{"formula": "ordered PbGe0.5Si2.5", "sg": "Cm", "xc": "DFT (LDA)", "remark": "doubtful", "density of states N(E) averaged over approximately E_F ± 0.2 eV [states/eV per atom]": 0.124}
{"formula": "CNNb2", "sg": "P3m1", "case": "+3% biaxial strain in the (0001) plane, other dimensions held", "xc": "DFT (PBE)", "density of states N(E) averaged over approximately E_F ± 0.2 eV [states/eV per atom]": 0.702}
{"formula": "Hf2MoN4W", "sg": "P4mm", "xc": "DFT (PBEsol)", "density of states N(E) averaged over approximately E_F ± 0.2 eV [states/eV per atom]": 0.538}
{"formula": "CaO6Ru2Sr", "sg": "Imm2", "case": "+2% uniaxial strain along [100], other dimensions held", "xc": "DFT (r2SCAN)", "density of states N(E) averaged over approximately E_F ± 0.2 eV [states/eV per atom]": 0.281, "spin polarisation in the vicinity of the Fermi level [%]": -99.85, "largest local spin magnetic moment μ_spin [Bohr magnetons]": 1.458}
{"formula": "beta-NNb2", "xc": "DFT (LDA)", "density of states N(E) averaged over approximately E_F ± 0.2 eV [states/eV per atom]": 0.382}
{"formula": "In5NSb4", "sg": "R3m", "xc": "TPSS", "density of states N(E) averaged over approximately E_F ± 0.2 eV [states/eV per atom]": 0.183}
{"formula": "LaNi2O6Y", "sg": "P4/mmm", "xc": "DFT (PBE)", "density of states N(E) averaged over approximately E_F ± 0.2 eV [states/eV per atom]": 0.238}
{"formula": "HfMoSe4", "case": "sheet", "xc": "DFT (PBEsol)", "density of states N(E) averaged over approximately E_F ± 0.2 eV [states/eV per atom]": 0.521}
{"formula": "Cu3Au-type Ni3Pt", "xc": "DFT (PBE)", "density of states N(E) averaged over approximately E_F ± 0.2 eV [states/eV per atom]": 1.604, "spin polarisation in the vicinity of the Fermi level [%]": -70.88, "G_VRH [GPa]": 92.84, "Hill-averaged Young's modulus [GPa]": 242.1, "elastic tensor component C11 [GPa]": 287.0, "elastic tensor component C12 [GPa]": 165.3}
{"formula": "Al4TaTi", "sg": "Amm2", "case": "-2% uniaxial strain along [010]", "xc": "vdW-DF-C09", "density of states N(E) averaged over approximately E_F ± 0.2 eV [states/eV per atom]": 0.418}
{"formula": "CrNbO4", "sg": "Cmmm", "case": "+2.25% uniaxial strain along [010]", "xc": "DFT (PBE)", "density of states N(E) averaged over approximately E_F ± 0.2 eV [states/eV per atom]": 0.169, "spin polarisation in the vicinity of the Fermi level [%]": 93.06, "largest local spin magnetic moment μ_spin [Bohr magnetons]": 2.327, "energy relative to the unstrained structure [meV/atom]": 5.277, "σ_uniaxial (tensile > 0) [GPa]": 6.590}
{"formula": "Se4SnZr", "case": "nanosheet, +1% uniaxial strain along a shortest lattice vector", "xc": "WC", "density of states N(E) averaged over approximately E_F ± 0.2 eV [states/eV per atom]": 0.207}
{"formula": "TiSi", "sg": "Cmmm", "case": "+1.5% uniaxial strain along [001], other dimensions held", "xc": "DFT (LDA)", "density of states N(E) averaged over approximately E_F ± 0.2 eV [states/eV per atom]": 0.555, "energy relative to the unstrained structure [meV/atom]": 2.008, "σ_uniaxial (tensile > 0) [GPa]": 4.015}
{"formula": "VMo2N3", "sg": "P-6m2", "xc": "DFT (LDA)", "density of states N(E) averaged over approximately E_F ± 0.2 eV [states/eV per atom]": 0.476}
{"formula": "SiC", "sg": "P63/mmc", "xc": "DFT (PBEsol)", "density of states N(E) averaged over approximately E_F ± 0.2 eV [states/eV per atom]": 0.113, "energy per atom referenced to the R3m structure [meV/atom]": 708.3}
{"formula": "Co2IN", "sg": "P3m1", "xc": "DFT (PBEsol)", "remark": "doubtful", "density of states N(E) averaged over approximately E_F ± 0.2 eV [states/eV per atom]": 1.118, "largest local spin magnetic moment μ_spin [Bohr magnetons]": 0.930}
{"formula": "L12 Ga3Sc", "case": "on the lattice of ScAl3", "xc": "vdW-DF-cx", "density of states N(E) averaged over approximately E_F ± 0.2 eV [states/eV per atom]": 0.412, "average electron speed at the Fermi level [10⁵ m/s]": 7.059, "G_VRH [GPa]": 38.45, "Hill-averaged Young's modulus [GPa]": 98.38, "elastic tensor component C11 [GPa]": 127.4, "elastic tensor component C12 [GPa]": 47.71}
{"formula": "O2SSmTi", "sg": "P4/mmm", "xc": "DFT (PBE)", "density of states N(E) averaged over approximately E_F ± 0.2 eV [states/eV per atom]": 1.603, "spin polarisation in the vicinity of the Fermi level [%]": 88.52, "largest local spin magnetic moment μ_spin [Bohr magnetons]": 5.435}
{"formula": "Co3Fe", "sg": "C2/m", "xc": "DFT (PBEsol)", "density of states N(E) averaged over approximately E_F ± 0.2 eV [states/eV per atom]": 0.949, "average electron speed at the Fermi level [10⁵ m/s]": 3.003, "spin polarisation in the vicinity of the Fermi level [%]": -54.83, "largest local spin magnetic moment μ_spin [Bohr magnetons]": 2.440}
{"formula": "Co4GeHgMn2", "sg": "R-3m", "xc": "DFT (LDA)", "density of states N(E) averaged over approximately E_F ± 0.2 eV [states/eV per atom]": 0.665, "spin polarisation in the vicinity of the Fermi level [%]": 67.10, "largest local spin magnetic moment μ_spin [Bohr magnetons]": 2.597}
{"formula": "B2 RhZr", "xc": "DFT (PBE)", "density of states N(E) averaged over approximately E_F ± 0.2 eV [states/eV per atom]": 0.967, "average electron speed at the Fermi level [10⁵ m/s]": 5.403}
{"formula": "ordered Ta0.5Nb0.5C", "sg": "P-6m2", "xc": "DFT (PBE)", "density of states N(E) averaged over approximately E_F ± 0.2 eV [states/eV per atom]": 0.396, "average electron speed at the Fermi level [10⁵ m/s]": 4.396}
{"formula": "ZrMoH", "sg": "Amm2", "xc": "DFT (LDA)", "density of states N(E) averaged over approximately E_F ± 0.2 eV [states/eV per atom]": 0.578, "average electron speed at the Fermi level [10⁵ m/s]": 5.286}
{"formula": "MgCu2-type BaPd2", "case": "+0.8% biaxial strain in the (001) plane", "xc": "DFT (r2SCAN)", "remark": "doubtful", "density of states N(E) averaged over approximately E_F ± 0.2 eV [states/eV per atom]": 0.176}
{"formula": "SbBP2", "sg": "P3m1", "xc": "r2SCAN+D3(BJ)", "density of states N(E) averaged over approximately E_F ± 0.2 eV [states/eV per atom]": 0.336, "average electron speed at the Fermi level [10⁵ m/s]": 7.246}
{"formula": "As3In4N", "sg": "Amm2", "xc": "DFT (PBEsol)", "density of states N(E) averaged over approximately E_F ± 0.2 eV [states/eV per atom]": 0.175}
{"formula": "MoNbS3Se", "sg": "P3m1", "case": "+1.2% biaxial strain in the (0001) plane", "xc": "GFN1-xTB (tight binding)", "density of states N(E) averaged over approximately E_F ± 0.2 eV [states/eV per atom]": 0.773, "energy relative to the unstrained structure [meV/atom]": 2.540, "average in-plane normal stress (+ tensile, − compressive) [GPa]": 1.771}
{"formula": "HfZr", "sg": "P-6m2", "xc": "revPBE", "density of states N(E) averaged over approximately E_F ± 0.2 eV [states/eV per atom]": 0.897, "average electron speed at the Fermi level [10⁵ m/s]": 3.146}
{"formula": "AsGaInN", "sg": "R3m", "case": "at 8 GPa", "xc": "LAK", "density of states N(E) averaged over approximately E_F ± 0.2 eV [states/eV per atom]": 0.056}
{"formula": "ordered Ga0.75Al0.25Bi", "sg": "R3m", "case": "on the lattice of Ga3AlSb4", "xc": "DFT (PBE)", "remark": "doubtful", "density of states N(E) averaged over approximately E_F ± 0.2 eV [states/eV per atom]": 0.042}
{"formula": "CoFeNiPt", "sg": "Pmm2", "case": "+1.6% uniaxial strain along [010], other dimensions held", "xc": "DFT (r2SCAN)", "density of states N(E) averaged over approximately E_F ± 0.2 eV [states/eV per atom]": 0.817, "average electron speed at the Fermi level [10⁵ m/s]": 3.181, "spin polarisation in the vicinity of the Fermi level [%]": -63.69, "largest local spin magnetic moment μ_spin [Bohr magnetons]": 3.060}
{"formula": "Cu4NiPdSn2", "sg": "Pmm2", "case": "-3% biaxial strain in the (001) plane, other dimensions held", "xc": "DFT (r2SCAN)", "density of states N(E) averaged over approximately E_F ± 0.2 eV [states/eV per atom]": 0.340, "energy relative to the unstrained structure [meV/atom]": 29.55, "average in-plane normal stress (+ tensile, − compressive) [GPa]": -11.97}